DFT-r2SCAN predicts that Al substituting for Ge in V6IrGe (Pm-3) (1 in 4) has a ΔE_sub of 0.5 eV. SevenNet-l3i5 (machine-learned potential) predicts that S substituting for O (site 1 of 6) in La3LuO6 (Pm) (1 in 18) has a ΔE_sub of 2.5 eV. rVV10 gives As substituting for Se (site 1 of 5) in HfSSe (P1) (1 in 10) a ΔE_sub of 2.0 eV. BEEF-vdW gives P substituting for Se in Sc5Se4 (I4/m) (1 in 12) (remark: doubtful: it includes the strain energy of another functional's geometry) a ΔE_sub of 0.1 eV. DFT (LDA) gives a Se atom occupying a S lattice site in CsCuS (Cmcm) (site fraction 1/12) (remark: doubtful: it includes the strain energy of another functional's geometry) a ΔE_sub of 0.4 eV. DFT-PBEsol gives a Se atom occupying a P lattice site in As3La8NP3 (R-3m) (site fraction 1/6) a ΔE_sub of -1.1 eV. r2SCAN+rVV10 gives a Te atom occupying a S lattice site in K2Na2SSe (P4mm) (site fraction 1/4) a ΔE_sub of 0.6 eV. GAM gives a Lu atom occupying an Y lattice site in Ag6MgY (C2/m) (site fraction 1/4) (remark: doubtful: it includes the strain energy of another functional's geometry) a ΔE_sub of 0.1 eV. AM05 gives a Zr atom occupying a Ta lattice site in NTa3Zn2 (P4132) (site fraction 1/12) (remark: doubtful: it includes the strain energy of another functional's geometry) a ΔE_sub of -0.3 eV. r2SCAN+rVV10 gives a Pd atom occupying an Au lattice site in Au2Zn3 (P-3m1) (site fraction 1/18) a ΔE_sub of -0.4 eV. MACE-MPA-0 (machine-learned potential) gives a Sn atom occupying a Si lattice site in CSc3Si (Pm-3m) (site fraction 1/8) a ΔE_sub of -0.6 eV. r2SCAN+SOC predicts that Ag substituting for In (8-fold site) in In10Sn4Bi (I4/m) (1 in 20) has a ΔE_sub of 0.2 eV. SOGGA gives a Ge atom occupying an As lattice site (site 1 of 2) in As3In4N (Amm2) (site fraction 1/12) (remark: doubtful: it includes the strain energy of another functional's geometry) a ΔE_sub of 1.0 eV. DFT (LDA) gives Au substituting for Fe in rhombohedral BiFeO3 (R3c) (1 in 8) (remark: doubtful: it includes the strain energy of another functional's geometry) a ΔE_sub of 3.7 eV. r2SCAN+rVV10 predicts that a P atom occupying a Se lattice site in SSeTe2W2 (P3m1) (site fraction 1/4) has a ΔE_sub of 1.1 eV. SOGGA11 predicts that a N atom occupying an O lattice site in OSc3Zn (P63/m) (site fraction 1/6) (remark: doubtful: it includes the strain energy of another functional's geometry) has a ΔE_sub of 1.4 eV. PET-OMAD-S (machine-learned potential) gives an As atom occupying a Ge lattice site in BaGe2In4 (P42/mnm) (site fraction 1/8) a ΔE_sub of -0.3 eV. DFT-r2SCAN predicts that an I atom occupying a Te lattice site in NiAs-type PdTe (site fraction 1/16) has a ΔE_sub of 0.5 eV. OFR2 gives an Ir atom occupying a Ni lattice site in beta1-Ni3Si (site fraction 1/24) (remark: doubtful: it includes the strain energy of another functional's geometry) a ΔE_sub of 0.5 eV. DFT-PBEsol gives a Cu atom occupying a Pd lattice site in Ca5GePd2 (Fmmm) (site fraction 1/8) a ΔE_sub of 1.3 eV. r2SCAN+rVV10 predicts that a Pd atom occupying a Ni lattice site in Cu3NiPt (C2) (site fraction 1/7) (remark: doubtful: it includes the strain energy of another functional's geometry) has a ΔE_sub of -0.4 eV. DFT-HSE06 predicts that a Bi atom occupying a Sb lattice site in Al2As3In2Sb (P3m1) (site fraction 1/4) has a ΔE_sub of 0.6 eV. DFT-r2SCAN predicts that a Hf atom occupying a Ti lattice site (next to 8 Ir and 4 Ti) in Ir6MnTi5 (P2/m) (site fraction 1/10) (remark: not the ground state) has a ΔE_sub of 0.1 eV. PET-MAD-S 1.6 (machine-learned potential) predicts that a Cu atom occupying a Zn lattice site (site 2 of 2) in BiPd12Zn3 (P4/mmm) (site fraction 1/6) has a ΔE_sub of 1.1 eV.